DFT results

crystal & space group & case & method & remark & result & measured \\
\hline
orthorhombic Al2NiCu2Zr3Mg & Amm2, no. 38 & - & PET-OMat-S (machine-learned potential) & - & lowest ω_opt(Γ) (< 0 if imaginary) 113.5 cm-1 & - \\
Heusler HfCo2Sn & Fm-3m & - & HISS & - & lowest ω_opt(Γ) (< 0 if imaginary) 164.3 cm-1 & - \\
rhombohedral Sn4Cu2Pd & R-3m, no. 166 & - & GGA-PBEsol & - & lowest ω_opt(Γ) (< 0 if imaginary) 60.03 cm-1 & - \\
orthorhombic Hg3Zn3SeTe5 & Pmm2, no. 25 & - & GGA-PBEsol & - & lowest ω_opt(Γ) (< 0 if imaginary) 17.25 cm-1; direction-averaged lattice contribution to the thermal conductivity at room temperature 1.276 W/m·K; mean κ_lat of the monoisotopic crystal at room temperature 1.289 W/m·K & - \\
monoclinic ordered Zr0.5Ti0.5S3 & Pm, no. 6 & [010]–[001] shear strain: +1.8% & rVV10 & - & lowest ω_opt(Γ) (< 0 if imaginary) 42.55 cm-1 & - \\
cubic SnPd7 & Fm-3m, no. 225 & - & GGA-PBEsol & - & lowest ω_opt(Γ) (< 0 if imaginary) 79.61 cm-1; λe-ph 0.226; electron mean free path at room temperature 6.107 nm & - \\
tetragonal Pt2CoSc3 & P4/mmm, no. 123 & - & SevenNet-0 (machine-learned potential) & - & lowest ω_opt(Γ) (< 0 if imaginary) 50.81 cm-1 & - \\
tetragonal Fr2AsCl5 & I4mm, no. 107 & +1.5% (001) biaxial strain, out-of-plane dimension fixed & r2SCAN meta-GGA & - & lowest ω_opt(Γ) (< 0 if imaginary) 28.82 cm-1; mean high-frequency relative permittivity 2.715; long-wavelength index of refraction (isotropic average) 1.648 & - \\
tetragonal NiSrSi & P4/nmm, no. 129 & - & r2SCAN meta-GGA & - & lowest ω_opt(Γ) (< 0 if imaginary) 83.85 cm-1 & - \\
LiH2N & P-421m & - & r2SCAN+D3(BJ) & - & lowest ω_opt(Γ) (< 0 if imaginary) 231.3 cm-1 & - \\
orthorhombic ordered Zr1.5Ti1.5Te2 & Amm2, no. 38 & - & rVV10 & - & lowest ω_opt(Γ) (< 0 if imaginary) 60.60 cm-1 & - \\
NaLuO2 & P63/mmc & +1% uniaxial strain along [1-100] & GGA-PBEsol & - & lowest ω_opt(Γ) (< 0 if imaginary) 31.21 cm-1; mean high-frequency relative permittivity 3.731; long-wavelength index of refraction (isotropic average) 1.932 & - \\
rhombohedral GaPTe2 & R-3m, no. 166 & - & GGA-PBEsol & - & lowest ω_opt(Γ) (< 0 if imaginary) -112.0 cm-1; R(589 nm) 83.64 %; refractive index at 589 nm 1.996; k (589 nm) 6.311; refractive index at 193 nm 1.535; k (193 nm) 1.977 & - \\
Zn2SiO4 & P-3m1 & - & SOGGA & - & lowest ω_opt(Γ) (< 0 if imaginary) 36.88 cm-1; mean high-frequency relative permittivity 3.741; long-wavelength index of refraction (isotropic average) 1.934; extraordinary minus ordinary refractive index 0.043 & Zn2SiO4 (R-3): refractive index = 1.72; Zn2SiO4 (rhombohedral, R-3): size of the birefringence = 0.02 \\
La3O4Br & P4/mmm & - & GGA-PBEsol & - & lowest ω_opt(Γ) (< 0 if imaginary) 28.55 cm-1; mean high-frequency relative permittivity 4.528; long-wavelength index of refraction (isotropic average) 2.128; extraordinary minus ordinary refractive index -0.167 & - \\
D023 InPd3 & - & -2% biaxial strain parallel to (100) & GGA-PBEsol & - & lowest ω_opt(Γ) (< 0 if imaginary) 102.8 cm-1 & - \\
rhombohedral ordered Sn0.1Ge0.3Si0.6 & R3m, no. 160 & - & GGA-PBEsol & - & lowest ω_opt(Γ) (< 0 if imaginary) 46.61 cm-1 & - \\
BaTiPb2O6 & P4mm & - & r2SCAN meta-GGA & - & lowest ω_opt(Γ) (< 0 if imaginary) -77.01 cm-1 & - \\
NaAg4Br5 & I4/mmm & -0.8% biaxial strain in the (001) plane & GFN1-xTB (tight binding) & - & lowest ω_opt(Γ) (< 0 if imaginary) 17.24 cm-1 & - \\
orthorhombic CuNa2As & Cmcm, no. 63 & +2% [001] uniaxial strain & GGA-PBEsol & - & lowest ω_opt(Γ) (< 0 if imaginary) 88.18 cm-1 & - \\
Rb2AuAs & Cmcm & - & r2SCAN meta-GGA & - & lowest ω_opt(Γ) (< 0 if imaginary) 39.95 cm-1 & - \\
tetragonal V2SiSb3 & P-4m2, no. 115 & - & GGA-PBEsol & - & lowest ω_opt(Γ) (< 0 if imaginary) 96.38 cm-1; basal-plane resistivity due to electron-phonon scattering at room temperature 110.3 micro-ohm cm; c-axis electron-phonon resistivity at room temperature 123.4 micro-ohm cm; λe-ph 0.439; electron mean free path at room temperature 2.673 nm & - \\
1T-ZrTe2 & - & +1% [11-20] uniaxial strain & BEEF-vdW & - & lowest ω_opt(Γ) (< 0 if imaginary) 96.12 cm-1 & - \\
trigonal In6NP4As & P3m1, no. 156 & pressure: 0.5 GPa & GFN1-xTB (tight binding) & - & lowest ω_opt(Γ) (< 0 if imaginary) 14.47 cm-1 & - \\
monoclinic ScSb3STe5 & Pm, no. 6 & - & r2SCAN+D3(BJ) & - & lowest ω_opt(Γ) (< 0 if imaginary) 36.09 cm-1 & - \\
hexagonal Ca3Na3P2Sb & P-62m, no. 189 & constrained to the Na3Sr3P2Sb lattice & r2SCAN meta-GGA & - & lowest ω_opt(Γ) (< 0 if imaginary) -25.35 cm-1 & - \\
MoPt2-type Pt2W & - & -0.75% [100] uniaxial strain & PET-OMAD-S (machine-learned potential) & - & lowest ω_opt(Γ) (< 0 if imaginary) 109.0 cm-1 & - \\
tetragonal MgCaRb2Sb2 & P-4m2, no. 115 & - & GGA-PBEsol & - & lowest ω_opt(Γ) (< 0 if imaginary) 58.16 cm-1 & - \\
CsVP2 & Fd-3m & - & GGA-PBEsol & - & lowest ω_opt(Γ) (< 0 if imaginary) 21.51 cm-1 & - \\
VTe2 & P-3m1 & - & BEEF-vdW & doubtful: it relaxed to a cell whose proportions differ from the given one's by over 8% & lowest ω_opt(Γ) (< 0 if imaginary) 95.21 cm-1 & - \\
ZnTe & P42/mnm & - & PET-MAD-S 1.6+D3(BJ) (machine-learned potential) & - & lowest ω_opt(Γ) (< 0 if imaginary) 18.98 cm-1 & - \\
tetragonal Zn5RhCa & P4/mmm, no. 123 & - & HSE06 hybrid DFT & - & lowest ω_opt(Γ) (< 0 if imaginary) -35.21 cm-1 & - \\